Relaxed structures from a DFT study of La on Hf's site next to N on O's site in HfSiO4 (I41/amd)

They can include metastable forms and reference structures, such as a clean host or a free molecule. Learned potentials proposed many of the starting structures, and made any amorphous part.

A periodic cell (Hf29LaNO119Si30, net moment 2 μB), relaxed in HSE06:
180
Lattice="9.8859 3.2953 8.9375 3.2953 -9.8859 -8.9375 -3.2953 9.8859 -8.9375" pbc="T T T"
O -0.004 1.171 -15.97
O 1.208 -3.302 -14.479
O 1.204 -0.017 -13.816
Hf 3.284 0.008 -13.412
Si 0.003 3.271 -13.398
O 3.292 -2.07 -13.049
O 3.304 2.098 -12.984
O 0.01 2.07 -12.313
O 0.002 4.499 -12.332
Si 3.295 -3.297 -11.995
Si 3.303 3.321 -11.921
O 2.078 0.042 -11.505
O 4.499 0.037 -11.502
O -2.088 6.581 -11.477
O 2.007 -3.3 -11.024
O 4.582 -3.299 -11.024
O 2.088 3.35 -10.851
O 4.517 3.351 -10.849
Si 3.303 -6.724 -10.441
Si 3.288 0.116 -10.432
Hf 0.017 3.285 -10.429
Hf 6.593 3.299 -10.43
O 6.597 -1.202 -10.024
O 0.006 1.213 -10.004
O 6.58 1.219 -10.01
O 0.005 5.379 -10.002
O 3.295 -7.946 -9.385
O 3.294 1.36 -9.388
O 3.305 -5.587 -9.317
O 3.287 -1.004 -9.284
O 3.312 5.43 -9.347
La 3.294 -3.318 -8.987
Si 6.588 0.002 -8.94
Hf 3.307 3.392 -8.947
Si 0.002 6.592 -8.926
O 5.555 -3.257 -8.545
O 1.237 3.307 -8.526
O 5.378 3.317 -8.523
O 7.799 3.279 -8.524
O 5.383 -6.608 -7.852
O 1.207 0.016 -7.856
O 5.378 0.022 -7.857
O 7.8 -0.015 -7.864
O -1.215 6.587 -7.861
O 1.218 6.599 -7.861
Hf 3.298 -6.671 -7.45
Hf 3.292 0.18 -7.491
Si 0.025 3.29 -7.452
Si 6.708 -3.291 -7.437
Si 6.589 3.298 -7.449
Hf 3.302 6.638 -7.44
O 9.877 2.048 -7.021
O 3.301 2.166 -7.034
O 3.305 4.569 -7.025
O 3.294 -4.61 -6.893
N 3.295 -1.946 -6.716
O 6.629 -4.504 -6.365
O 6.626 -2.084 -6.353
O 0.019 2.078 -6.373
O 6.587 2.083 -6.376
O 0.012 4.505 -6.391
O 6.587 4.507 -6.372
O -0.01 8.677 -6.389
Hf 6.592 -6.586 -5.956
Hf 6.601 0.004 -5.96
Si 9.879 3.263 -5.951
Hf 0.002 6.592 -5.973
Hf 6.593 6.587 -5.957
Si 3.304 3.366 -5.947
Si 3.295 -3.477 -5.8
O 2.084 0.006 -5.557
O 4.502 0.01 -5.556
O 8.669 -0.014 -5.555
O 4.514 6.611 -5.555
O 4.516 -6.636 -5.529
O 8.67 6.541 -5.527
O 2.088 6.604 -5.538
O 8.696 -3.311 -4.888
O 2.09 3.327 -4.883
O 4.516 3.312 -4.882
O 8.665 3.29 -4.882
O 2.063 9.893 -4.869
O 2.056 -3.356 -4.808
O 4.535 -3.354 -4.809
Hf 6.629 -3.291 -4.457
Si 3.292 -0.006 -4.47
Si 9.877 -0.008 -4.471
Hf 0.009 3.287 -4.477
Hf 6.592 3.298 -4.469
Si 3.308 6.601 -4.47
O 6.596 -5.362 -4.064
O 6.575 -1.207 -4.055
O 0.002 1.189 -4.059
O 6.58 1.215 -4.065
O 0.002 5.363 -4.114
O 6.588 5.372 -4.056
O 6.596 7.796 -4.052
O 9.895 -5.376 -3.393
O 3.293 -1.227 -3.405
O 9.841 -1.227 -3.408
O 3.287 1.21 -3.401
O 9.837 1.215 -3.411
O 3.346 5.376 -3.411
O 3.341 7.819 -3.404
Hf 9.903 -3.296 -2.979
Si 6.573 0.007 -2.984
Hf 3.299 3.303 -2.98
Hf 9.88 3.285 -2.977
Si 6.603 6.583 -2.98
Hf 3.28 9.89 -2.977
Hf 3.295 -3.302 -2.915
O 7.813 -3.276 -2.567
O 11.979 -3.347 -2.577
O 1.217 3.238 -2.581
O 5.377 3.29 -2.566
O 7.8 3.298 -2.568
O 5.371 9.876 -2.566
O 5.384 -3.273 -2.543
O 1.213 -0.051 -1.916
O 5.352 0.01 -1.918
O 7.78 0.011 -1.908
O 5.398 6.584 -1.902
O 7.825 6.583 -1.914
Si 6.603 -3.252 -1.488
Hf 3.276 0.007 -1.492
Hf 9.854 0 -1.504
Si 6.589 3.297 -1.493
Hf 3.326 6.598 -1.503
Si 6.579 9.858 -1.484
O 9.898 -4.506 -1.074
O 3.293 -2.081 -1.065
O 9.892 -2.083 -1.081
O 3.286 2.084 -1.077
O 9.872 2.088 -1.087
O 3.294 4.508 -1.083
O 6.588 -2.047 -0.412
O 6.575 2.09 -0.416
O 6.606 4.505 -0.417
O 6.594 8.65 -0.41
O 6.572 11.061 -0.404
Si 9.893 -3.291 0
Hf 6.539 0.022 -0.005
Si 3.292 3.299 -0.001
Si 9.882 3.29 0
Hf 6.641 6.577 -0.005
Hf 6.58 13.114 0.004
O 2.063 -0.009 0.411
O 4.475 0.018 0.405
O 8.546 0.002 0.448
O 10.919 0.024 0.392
O 4.633 6.584 0.449
O 8.707 6.576 0.406
O 8.676 -3.277 1.069
O 11.097 -3.312 1.088
O 4.508 3.307 1.07
O 8.671 3.278 1.078
Si 3.272 0.007 1.488
Si 9.766 -0.001 1.501
Hf 6.585 3.298 1.489
Hf 6.589 9.857 1.496
O 6.542 -1.194 1.916
O 6.541 1.233 1.916
O 6.642 5.365 1.913
O 6.634 7.795 1.914
O 9.84 -1.213 2.578
O 3.284 1.215 2.569
O 9.855 1.207 2.581
Si 6.558 0.019 2.985
Hf 9.87 3.288 2.982
Si 6.621 6.579 2.981
O 5.376 3.307 3.394
O 7.801 3.286 3.397
O 7.78 0.019 4.052
O 7.823 6.587 4.063
Hf 9.848 -0.013 4.483
Si 6.586 3.297 4.47
O 9.891 2.063 4.873
O 6.576 2.085 5.546
Si 9.883 3.268 5.954
O 8.666 3.247 7.02

A periodic cell (Hf29LaNO119Si30, charge -1, net moment 1 μB), relaxed in HSE06:
180
Lattice="9.8859 3.2953 8.9375 3.2953 -9.8859 -8.9375 -3.2953 9.8859 -8.9375" pbc="T T T"
O -0.006 1.182 -15.974
O 1.206 -3.298 -14.48
O 1.205 -0.013 -13.824
Hf 3.286 0.008 -13.415
Si 0.001 3.273 -13.398
O 3.292 -2.069 -13.048
O 3.309 2.1 -12.988
O 0.01 2.069 -12.312
O 0.005 4.49 -12.323
Si 3.294 -3.293 -11.984
Si 3.304 3.321 -11.92
O 4.501 0.043 -11.516
O 2.078 0.055 -11.526
O -2.089 6.583 -11.475
O 2.004 -3.293 -11.022
O 4.589 -3.294 -11.027
O 2.088 3.347 -10.852
O 4.521 3.353 -10.854
Si 3.298 -6.712 -10.435
Si 3.286 0.129 -10.445
Hf 0.021 3.289 -10.431
Hf 6.591 3.297 -10.43
O 6.597 -1.204 -10.027
O 0.009 1.212 -10.003
O 6.583 1.217 -10.016
O 0.002 5.377 -10.006
O 3.288 -7.945 -9.396
O 3.296 1.365 -9.407
O 3.306 -5.582 -9.307
O 3.268 -1.003 -9.323
O 3.308 5.417 -9.344
La 3.316 -3.292 -8.937
Si 6.589 0.001 -8.943
Hf 3.307 3.361 -8.933
Si 0 6.593 -8.935
O 5.592 -3.303 -8.575
O 1.233 3.306 -8.523
O 5.382 3.316 -8.525
O 7.799 3.28 -8.522
O 5.386 0.031 -7.859
O 7.804 -0.015 -7.871
O -1.215 6.59 -7.864
O 1.214 6.597 -7.865
O 5.386 -6.602 -7.849
O 1.201 0.009 -7.849
Hf 3.29 0.074 -7.461
Hf 3.293 -6.632 -7.438
Si 6.715 -3.294 -7.44
Si 0.022 3.292 -7.449
Si 6.589 3.296 -7.447
Hf 3.299 6.621 -7.443
O 3.307 2.136 -7.04
O 9.875 2.055 -7.021
O 3.302 4.55 -7.018
O 3.259 -4.624 -6.851
N 3.352 -1.962 -6.807
O 6.629 -4.504 -6.363
O 6.629 -2.083 -6.361
O 0.001 2.084 -6.37
O 6.594 2.084 -6.373
O 0.01 4.509 -6.389
O 6.581 4.506 -6.371
O -0.009 8.677 -6.391
Hf 6.589 -6.584 -5.955
Hf 0.001 -0.003 -5.952
Hf 6.584 0.002 -5.964
Si 3.301 3.329 -5.953
Si 9.877 3.275 -5.956
Hf -0.001 6.593 -5.972
Hf 6.593 6.588 -5.957
Si 3.286 -3.364 -5.859
O 8.665 -0.012 -5.559
O 4.513 6.603 -5.56
O 4.517 -6.643 -5.524
O 4.508 0.038 -5.536
O 2.05 0.118 -5.514
O 8.66 6.522 -5.515
O 2.086 6.599 -5.542
O 8.689 -3.31 -4.89
O 2.088 3.312 -4.882
O 4.513 3.297 -4.881
O 8.665 3.297 -4.883
O 2.067 9.888 -4.875
O 2.061 -3.372 -4.798
O 4.521 -3.335 -4.814
Hf 6.602 -3.29 -4.463
Si 3.28 0.008 -4.474
Si 9.872 -0.005 -4.474
Hf 0.006 3.289 -4.472
Hf 6.589 3.294 -4.469
Si 3.307 6.595 -4.474
O 6.593 -5.363 -4.064
O 6.578 -1.208 -4.057
O 6.591 1.216 -4.059
O 0.001 5.368 -4.111
O 6.581 5.368 -4.053
O 6.592 7.793 -4.052
O -0.031 1.201 -4.043
O 9.898 -5.376 -3.395
O 3.278 -1.217 -3.409
O 9.838 -1.225 -3.412
O 3.303 1.211 -3.378
O 9.835 1.219 -3.416
O 3.347 5.37 -3.416
O 3.344 7.817 -3.413
Hf 3.29 -3.304 -2.951
Hf 9.896 -3.294 -2.982
Si 6.578 0.004 -2.984
Hf 3.298 3.295 -2.98
Hf 9.882 3.289 -2.98
Si 6.602 6.581 -2.981
Hf 3.285 9.888 -2.984
O 7.807 -3.285 -2.568
O 11.973 -3.329 -2.572
O 1.214 3.245 -2.578
O 5.378 3.287 -2.565
O 7.801 3.3 -2.566
O 5.372 9.877 -2.566
O 5.381 -3.28 -2.546
O 1.209 -0.044 -1.916
O 5.358 0.002 -1.917
O 7.785 0.006 -1.906
O 5.4 6.583 -1.901
O 7.825 6.58 -1.917
Si 6.598 -3.267 -1.488
Hf 3.276 0.002 -1.5
Hf 9.867 0 -1.503
Si 6.59 3.295 -1.491
Hf 3.324 6.591 -1.509
Si 6.579 9.863 -1.483
O 9.899 -4.508 -1.075
O 3.293 -2.081 -1.072
O 9.881 -2.087 -1.085
O 3.283 2.079 -1.068
O 9.874 2.089 -1.09
O 3.309 4.498 -1.092
O 6.586 -2.058 -0.414
O 6.574 2.086 -0.417
O 6.606 4.504 -0.416
O 6.596 8.652 -0.411
O 6.573 11.066 -0.403
Si 9.89 -3.294 -0.001
Hf 6.542 0.014 -0.007
Si 3.293 3.298 0.001
Si 9.883 3.289 0.002
Hf 6.645 6.579 -0.005
Hf 6.58 13.126 0.005
O 2.064 -0.01 0.412
O 4.478 0.013 0.404
O 10.909 0.007 0.381
O 8.706 6.58 0.405
O 8.54 0.007 0.457
O 4.655 6.589 0.463
O 8.671 -3.283 1.067
O 11.09 -3.314 1.089
O 4.51 3.308 1.072
O 8.668 3.278 1.073
Si 3.274 0.006 1.485
Si 9.77 -0.001 1.5
Hf 6.59 3.296 1.492
Hf 6.587 9.862 1.496
O 6.545 -1.203 1.914
O 6.539 1.228 1.914
O 6.647 5.365 1.916
O 6.642 7.798 1.917
O 9.837 -1.215 2.577
O 3.288 1.216 2.565
O 9.861 1.206 2.581
Si 6.566 0.012 2.982
Si 6.616 6.582 2.983
O 5.377 3.308 3.394
O 7.802 3.283 3.394
O 7.786 0.017 4.049
O 7.817 6.593 4.067
Hf 9.875 -0.011 4.48
Si 6.59 3.297 4.468
O 9.893 2.069 4.875
O 6.577 2.084 5.542
Si 9.876 3.272 5.956
O 8.661 3.238 7.025

A periodic cell (Hf29LaNO119Si30, charge -2), relaxed in HSE06:
180
Lattice="9.8859 3.2953 8.9375 3.2953 -9.8859 -8.9375 -3.2953 9.8859 -8.9375" pbc="T T T"
O -0.008 1.193 -15.979
O 1.205 -3.295 -14.481
O 1.205 -0.009 -13.833
Hf 3.289 0.008 -13.418
Si 0.001 3.274 -13.398
O 3.292 -2.072 -13.052
O 3.315 2.102 -12.984
O 0.008 2.068 -12.313
O -0.007 4.484 -12.318
Si 3.294 -3.291 -11.976
Si 3.305 3.327 -11.917
O 2.081 0.049 -11.545
O 4.506 0.041 -11.541
O -2.087 6.585 -11.476
O 1.996 -3.288 -11.028
O 4.591 -3.289 -11.028
O 2.081 3.371 -10.863
O 4.53 3.378 -10.864
Si 3.293 0.145 -10.465
Si 3.296 -6.699 -10.431
Hf 0.023 3.291 -10.432
Hf 6.587 3.296 -10.431
O 6.597 -1.204 -10.031
O 0.009 1.212 -10.009
O 6.579 1.215 -10.019
O -0.004 5.375 -10.006
O 3.302 1.406 -9.487
O 3.289 -7.945 -9.41
O 3.285 -0.991 -9.359
O 3.303 -5.574 -9.302
O 3.311 5.409 -9.333
La 3.295 -3.26 -8.893
Si 6.587 0 -8.943
Hf 3.305 3.333 -8.919
Si -0.002 6.592 -8.938
O 5.598 -3.319 -8.585
O 1.225 3.31 -8.526
O 5.388 3.316 -8.526
O 7.801 3.28 -8.522
O 7.812 -0.012 -7.881
O -1.215 6.591 -7.864
O 1.212 6.593 -7.865
O 5.389 -6.6 -7.846
O 1.188 0.024 -7.845
O 5.399 0.028 -7.849
Hf 3.297 -6.597 -7.429
Si 6.708 -3.292 -7.441
Hf 3.293 -0.086 -7.419
Si 0.019 3.291 -7.449
Si 6.591 3.296 -7.447
Hf 3.298 6.605 -7.444
O 3.299 2.113 -7.054
O 9.873 2.062 -7.022
O 3.303 4.54 -7.005
N 3.298 -1.975 -6.865
O 3.293 -4.634 -6.818
O 6.627 -4.504 -6.365
O 6.632 -2.083 -6.359
O -0.006 2.086 -6.366
O 6.608 2.088 -6.37
O 0.009 4.509 -6.388
O 6.579 4.508 -6.373
O -0.009 8.676 -6.393
Hf 6.589 -6.58 -5.951
Hf 0.016 -0.006 -5.959
Hf 6.57 0.002 -5.964
Si 3.3 3.294 -5.963
Si 9.875 3.287 -5.961
Hf -0.001 6.592 -5.97
Hf 6.595 6.59 -5.957
Si 3.295 -3.289 -5.896
O 8.664 -0.011 -5.565
O 4.514 6.601 -5.561
O 4.524 -6.657 -5.513
O 2.048 0.105 -5.485
O 4.54 0.109 -5.483
O 8.658 6.518 -5.511
O 2.086 6.596 -5.543
O 8.686 -3.311 -4.89
O 2.089 3.298 -4.881
O 4.511 3.282 -4.88
O 8.666 3.307 -4.884
O 2.071 9.884 -4.884
O 2.074 -3.351 -4.796
O 4.516 -3.351 -4.794
Hf 6.579 -3.289 -4.464
Si 3.293 0.016 -4.464
Si 9.867 -0.002 -4.478
Hf 0.007 3.29 -4.47
Hf 6.587 3.292 -4.47
Si 3.307 6.592 -4.477
O 6.596 -5.364 -4.071
O 6.582 -1.208 -4.052
O 0.001 5.371 -4.108
O 6.576 5.368 -4.052
O 6.594 7.794 -4.051
O -0.033 1.205 -4.039
O 6.617 1.223 -4.048
O 9.908 -5.376 -3.399
O 3.295 -1.21 -3.397
O 9.834 -1.225 -3.418
O 3.285 1.213 -3.357
O 9.828 1.222 -3.422
O 3.346 5.367 -3.42
O 3.346 7.816 -3.419
Hf 3.295 -3.306 -2.972
Hf 9.89 -3.296 -2.986
Si 6.582 0.006 -2.982
Hf 3.295 3.292 -2.981
Hf 9.886 3.29 -2.983
Si 6.599 6.581 -2.98
Hf 3.289 9.886 -2.99
O 7.806 -3.295 -2.566
O 11.971 -3.319 -2.573
O 1.212 3.258 -2.576
O 5.378 3.285 -2.566
O 7.802 3.305 -2.564
O 5.375 9.879 -2.567
O 5.382 -3.288 -2.536
O 1.206 -0.05 -1.915
O 5.36 0.008 -1.917
O 7.784 0 -1.9
O 5.395 6.585 -1.901
O 7.821 6.577 -1.915
Si 6.6 -3.279 -1.482
Hf 3.275 -0.001 -1.499
Hf 9.868 -0.004 -1.508
Si 6.589 3.295 -1.491
Hf 3.311 6.59 -1.509
Si 6.581 9.866 -1.485
O 9.905 -4.511 -1.074
O 3.293 -2.08 -1.069
O 9.866 -2.096 -1.095
O 3.282 2.078 -1.06
O 9.877 2.088 -1.09
O 3.315 4.496 -1.094
O 6.587 -2.065 -0.413
O 6.572 2.085 -0.418
O 6.601 4.504 -0.416
O 6.599 8.655 -0.413
O 6.576 11.069 -0.403
Si 9.89 -3.294 -0.003
Hf 6.541 0.008 -0.007
Si 3.295 3.3 0.003
Si 9.885 3.291 0.001
Hf 6.641 6.581 -0.005
Hf 6.579 13.135 0.004
O 2.062 -0.008 0.414
O 4.478 0.011 0.405
O 10.879 -0.04 0.354
O 8.701 6.578 0.408
O 8.524 0.013 0.471
O 4.658 6.596 0.471
O 8.673 -3.284 1.066
O 11.09 -3.308 1.088
O 4.512 3.311 1.073
O 8.66 3.281 1.063
Si 3.274 0.007 1.485
Si 9.768 -0.004 1.498
Hf 6.593 3.295 1.492
Hf 6.584 9.867 1.494
O 6.544 -1.21 1.913
O 6.535 1.225 1.913
O 6.645 5.366 1.917
O 6.644 7.801 1.918
O 9.841 -1.215 2.579
O 3.292 1.217 2.564
O 9.851 1.206 2.575
Si 6.573 0.007 2.978
Si 6.612 6.584 2.983
O 5.381 3.309 3.394
O 7.807 3.282 3.39
O 7.791 0.014 4.046
O 7.816 6.595 4.065
Hf 9.897 -0.007 4.475
Si 6.596 3.297 4.465
O 9.887 2.069 4.874
O 6.581 2.084 5.538
Si 9.875 3.273 5.955
O 8.659 3.236 7.024

A periodic cell (Hf29LaNO119Si30, net moment 2 μB), relaxed in DD-r2SCAN (26.9% exact exchange):
180
Lattice="9.8282 3.2761 8.9057 3.2761 -9.8282 -8.9057 -3.2761 9.8282 -8.9057" pbc="T T T"
O -0.005 1.159 -15.91
O 1.203 -3.287 -14.423
O 1.198 -0.021 -13.771
Hf 3.264 0.005 -13.363
Si 0.003 3.246 -13.349
O 3.272 -2.059 -13
O 3.285 2.081 -12.933
O 0.01 2.052 -12.271
O 0.002 4.471 -12.293
Si 3.275 -3.281 -11.954
Si 3.284 3.299 -11.878
O 2.063 0.039 -11.46
O 4.474 0.035 -11.456
O -2.075 6.54 -11.433
O 1.992 -3.284 -10.992
O 4.558 -3.282 -10.992
O 2.074 3.33 -10.816
O 4.492 3.331 -10.814
Si 3.284 -6.691 -10.405
Si 3.268 0.114 -10.394
Hf 0.018 3.263 -10.391
Hf 6.554 3.277 -10.392
O 6.559 -1.199 -9.984
O 0.006 1.204 -9.963
O 6.54 1.211 -9.969
O 0.005 5.343 -9.963
O 3.276 -7.908 -9.357
O 3.275 1.353 -9.358
O 3.286 -5.563 -9.287
O 3.267 -0.999 -9.253
O 3.292 5.397 -9.317
La 3.274 -3.304 -8.956
Si 6.549 -0.001 -8.908
Hf 3.288 3.372 -8.914
Si 0.001 6.551 -8.894
O 5.525 -3.237 -8.51
O 1.231 3.285 -8.491
O 5.344 3.296 -8.488
O 7.754 3.257 -8.489
O 5.351 -6.573 -7.827
O 1.202 0.012 -7.831
O 5.344 0.019 -7.832
O 7.755 -0.019 -7.839
O -1.21 6.545 -7.837
O 1.212 6.558 -7.837
Hf 3.272 0.181 -7.464
Hf 3.278 -6.64 -7.425
Si 6.671 -3.274 -7.409
Si 0.026 3.268 -7.425
Si 6.55 3.276 -7.422
Hf 3.283 6.599 -7.414
O 9.819 2.029 -6.991
O 3.281 2.154 -7.007
O 3.286 4.543 -6.996
O 3.275 -4.595 -6.865
N 3.276 -1.943 -6.691
O 0.019 2.062 -6.354
O 6.548 2.067 -6.357
O 0.011 4.478 -6.372
O 6.547 4.48 -6.353
O -0.011 8.622 -6.37
O 6.59 -4.482 -6.346
O 6.586 -2.072 -6.332
Hf 0.001 6.55 -5.952
Hf 6.553 -6.55 -5.935
Hf 6.559 0.002 -5.937
Si 9.821 3.239 -5.929
Si 3.284 3.347 -5.925
Hf 6.554 6.546 -5.935
Si 3.275 -3.472 -5.776
O 4.491 -6.603 -5.505
O 2.07 0.009 -5.534
O 4.476 0.013 -5.532
O 8.616 -0.018 -5.532
O 8.617 6.497 -5.502
O 2.074 6.564 -5.514
O 4.489 6.571 -5.532
O 8.643 -3.296 -4.875
O 2.076 3.306 -4.87
O 4.491 3.29 -4.868
O 8.613 3.267 -4.868
O 2.049 9.833 -4.854
O 2.042 -3.342 -4.795
O 4.509 -3.34 -4.796
Si 3.272 -0.005 -4.454
Si 9.818 -0.012 -4.455
Hf 0.009 3.264 -4.461
Hf 6.553 3.276 -4.453
Si 3.288 6.561 -4.454
Hf 6.59 -3.274 -4.44
O 0.002 5.327 -4.096
O 6.557 -5.332 -4.045
O 6.534 -1.204 -4.036
O 0.001 1.18 -4.039
O 6.542 1.207 -4.045
O 6.549 5.336 -4.037
O 6.557 7.749 -4.032
O 9.838 -5.346 -3.385
O 3.273 -1.224 -3.399
O 9.781 -1.225 -3.4
O 3.266 1.204 -3.39
O 9.777 1.206 -3.402
O 3.329 5.34 -3.403
O 3.323 7.773 -3.396
Hf 9.845 -3.279 -2.968
Si 6.533 0.005 -2.973
Hf 3.279 3.282 -2.969
Hf 9.822 3.262 -2.966
Si 6.565 6.541 -2.969
Hf 3.26 9.83 -2.966
Hf 3.275 -3.285 -2.905
O 7.768 -3.259 -2.554
O 11.907 -3.332 -2.564
O 1.211 3.214 -2.569
O 5.343 3.268 -2.552
O 7.755 3.277 -2.554
O 5.337 9.815 -2.553
O 5.351 -3.256 -2.531
O 1.206 -0.056 -1.913
O 5.318 0.008 -1.914
O 7.735 0.008 -1.904
O 5.366 6.543 -1.898
O 7.781 6.541 -1.911
Si 6.564 -3.234 -1.483
Hf 3.255 0.005 -1.487
Hf 9.794 -0.003 -1.498
Si 6.55 3.275 -1.487
Hf 3.308 6.557 -1.497
Si 6.54 9.796 -1.479
O 9.84 -4.484 -1.065
O 3.273 -2.07 -1.058
O 9.835 -2.072 -1.073
O 3.266 2.068 -1.068
O 9.813 2.071 -1.079
O 3.274 4.481 -1.075
O 6.549 -2.034 -0.415
O 6.536 2.073 -0.418
O 6.568 4.478 -0.418
O 6.555 8.593 -0.413
O 6.532 10.993 -0.405
Si 9.835 -3.275 0.001
Hf 6.498 0.02 -0.005
Si 3.272 3.277 -0.001
Si 9.824 3.268 0.001
Hf 6.604 6.535 -0.005
Hf 6.541 13.031 0.005
O 2.048 -0.012 0.414
O 4.449 0.015 0.407
O 10.852 0.023 0.395
O 8.655 6.535 0.408
O 8.492 0 0.452
O 4.609 6.543 0.453
O 8.623 -3.26 1.061
O 11.033 -3.297 1.081
O 4.483 3.286 1.063
O 8.619 3.256 1.071
Si 3.252 0.004 1.483
Si 9.707 -0.004 1.497
Hf 6.547 3.277 1.484
Hf 6.55 9.795 1.491
O 6.501 -1.19 1.914
O 6.5 1.225 1.913
O 6.605 5.329 1.911
O 6.597 7.747 1.912
O 9.782 -1.21 2.566
O 3.264 1.207 2.557
O 9.799 1.198 2.569
Si 6.519 0.017 2.975
Hf 9.814 3.266 2.972
Si 6.583 6.538 2.971
O 5.343 3.286 3.386
O 7.757 3.263 3.39
O 7.735 0.017 4.033
O 7.778 6.546 4.045
Hf 9.79 -0.016 4.468
Si 6.548 3.275 4.455
O 9.835 2.046 4.86
O 6.536 2.069 5.522
Si 9.825 3.245 5.933
O 8.613 3.222 6.992

A periodic cell (Hf29LaNO119Si30, charge -1, net moment 1 μB), relaxed in DD-r2SCAN (26.9% exact exchange):
180
Lattice="9.8282 3.2761 8.9057 3.2761 -9.8282 -8.9057 -3.2761 9.8282 -8.9057" pbc="T T T"
O -0.006 1.174 -15.913
O 1.2 -3.28 -14.423
O 1.199 -0.015 -13.778
Hf 3.266 0.008 -13.366
Si 0.001 3.252 -13.349
O 3.272 -2.056 -12.997
O 3.291 2.085 -12.936
O 0.011 2.054 -12.271
O 0.005 4.464 -12.282
Si 3.275 -3.275 -11.941
Si 3.285 3.301 -11.876
O 4.476 0.042 -11.469
O 2.064 0.055 -11.48
O -2.075 6.543 -11.429
O 1.99 -3.275 -10.987
O 4.565 -3.276 -10.992
O 2.075 3.328 -10.816
O 4.496 3.334 -10.818
Si 3.279 -6.675 -10.398
Si 3.266 0.129 -10.407
Hf 0.022 3.268 -10.392
Hf 6.553 3.277 -10.392
O 6.559 -1.2 -9.987
O 0.009 1.206 -9.962
O 6.545 1.211 -9.975
O 0.002 5.342 -9.965
O 3.268 -7.903 -9.366
O 3.276 1.358 -9.376
O 3.286 -5.552 -9.277
O 3.247 -0.995 -9.291
O 3.289 5.384 -9.314
La 3.297 -3.274 -8.903
Si 6.55 0.001 -8.911
Hf 3.288 3.343 -8.9
Si -0.001 6.553 -8.902
O 5.563 -3.288 -8.542
O 1.228 3.286 -8.487
O 5.349 3.296 -8.49
O 7.755 3.259 -8.486
O 5.352 -6.564 -7.824
O 1.194 0.01 -7.823
O 5.353 0.033 -7.834
O 7.76 -0.017 -7.846
O -1.21 6.551 -7.839
O 1.208 6.558 -7.84
Hf 3.274 -6.598 -7.411
Si 6.677 -3.276 -7.412
Hf 3.27 0.076 -7.435
Si 0.023 3.272 -7.421
Si 6.551 3.276 -7.42
Hf 3.279 6.582 -7.416
O 9.816 2.039 -6.991
O 3.288 2.123 -7.011
O 3.283 4.525 -6.988
O 3.238 -4.602 -6.821
N 3.337 -1.952 -6.778
O 6.556 2.069 -6.353
O 0.01 4.483 -6.369
O 6.542 4.48 -6.352
O -0.01 8.624 -6.371
O 6.59 -4.48 -6.343
O 6.59 -2.07 -6.342
O 0 2.069 -6.349
Hf 6.55 -6.546 -5.933
Hf 0.001 -0.004 -5.93
Hf 6.544 0.001 -5.942
Si 3.282 3.31 -5.931
Si 9.819 3.254 -5.934
Hf 6.555 6.548 -5.935
Hf -0.001 6.553 -5.95
Si 3.267 -3.349 -5.835
O 4.492 -6.608 -5.499
O 4.481 0.036 -5.512
O 8.612 -0.014 -5.535
O 2.037 0.119 -5.49
O 8.608 6.481 -5.49
O 2.072 6.56 -5.516
O 4.488 6.565 -5.536
O 8.636 -3.293 -4.876
O 2.074 3.292 -4.868
O 4.488 3.276 -4.867
O 8.613 3.277 -4.868
O 2.053 9.829 -4.86
O 2.047 -3.356 -4.782
O 4.495 -3.317 -4.797
Si 3.261 0.009 -4.457
Si 9.813 -0.006 -4.457
Hf 0.006 3.268 -4.455
Hf 6.55 3.274 -4.452
Si 3.288 6.556 -4.458
Hf 6.563 -3.271 -4.446
O 0 5.334 -4.092
O 6.554 -5.331 -4.045
O 6.539 -1.204 -4.037
O -0.032 1.194 -4.023
O 6.551 1.209 -4.04
O 6.542 5.334 -4.034
O 6.553 7.748 -4.032
O 9.841 -5.345 -3.386
O 3.257 -1.212 -3.401
O 9.779 -1.221 -3.402
O 3.284 1.205 -3.368
O 9.775 1.212 -3.407
O 3.329 5.337 -3.408
O 3.327 7.772 -3.404
Hf 9.837 -3.276 -2.97
Si 6.539 0.004 -2.972
Hf 3.278 3.275 -2.968
Hf 9.824 3.268 -2.968
Si 6.564 6.541 -2.969
Hf 3.266 9.829 -2.972
Hf 3.271 -3.286 -2.94
O 7.763 -3.267 -2.554
O 11.901 -3.311 -2.559
O 1.208 3.225 -2.564
O 5.345 3.266 -2.551
O 7.757 3.28 -2.552
O 5.339 9.819 -2.552
O 5.347 -3.262 -2.531
O 1.202 -0.046 -1.912
O 5.324 0.001 -1.913
O 7.739 0.005 -1.902
O 5.368 6.544 -1.896
O 7.782 6.54 -1.913
Si 6.559 -3.247 -1.482
Hf 3.256 0.001 -1.493
Hf 9.807 -0.002 -1.496
Si 6.551 3.275 -1.485
Hf 3.306 6.551 -1.503
Si 6.54 9.803 -1.477
O 9.841 -4.485 -1.066
O 3.273 -2.068 -1.064
O 9.822 -2.075 -1.076
O 3.263 2.064 -1.058
O 9.816 2.074 -1.081
O 3.291 4.472 -1.084
O 6.547 -2.045 -0.415
O 6.535 2.071 -0.418
O 6.568 4.478 -0.417
O 6.558 8.598 -0.413
O 6.534 11 -0.404
Si 9.832 -3.275 0
Hf 6.501 0.013 -0.006
Si 3.274 3.278 0.001
Si 9.826 3.268 0.003
Hf 6.609 6.539 -0.004
Hf 6.541 13.045 0.007
O 2.049 -0.012 0.416
O 4.452 0.012 0.407
O 10.843 0.005 0.384
O 8.655 6.541 0.408
O 8.487 0.007 0.461
O 4.631 6.55 0.468
O 8.619 -3.264 1.06
O 11.027 -3.296 1.083
O 4.485 3.289 1.065
O 8.615 3.257 1.066
Si 3.254 0.005 1.481
Si 9.711 -0.003 1.497
Hf 6.551 3.276 1.487
Hf 6.548 9.803 1.491
O 6.505 -1.198 1.912
O 6.499 1.221 1.912
O 6.61 5.331 1.914
O 6.606 7.753 1.915
O 9.778 -1.211 2.566
O 3.268 1.209 2.553
O 9.802 1.2 2.57
Si 6.527 0.012 2.972
Si 6.578 6.542 2.973
O 5.343 3.289 3.386
O 7.758 3.262 3.387
O 7.742 0.017 4.031
O 7.773 6.553 4.05
Hf 9.817 -0.012 4.465
Si 6.551 3.277 4.453
O 9.836 2.054 4.862
O 6.537 2.07 5.519
Si 9.818 3.251 5.936
O 8.608 3.216 6.997
